Crystal	Space group	Case	Functional	Total magnetic moment per atom [μB/atom]
SrFe2Se6	P-31m	at 0.5 GPa	r2SCAN meta-GGA	0.55
Fe5Co2	C2/m	+3% uniaxial strain along [010]	r2SCAN meta-GGA	2.42
cubic perovskite KNiF3	-	-1.5% biaxial strain in the (001) plane	DFT (PBEsol)	0.00
MnRuBr6	C2/m	-0.8% biaxial strain in the (010) plane	rev-vdW-DF2	0.69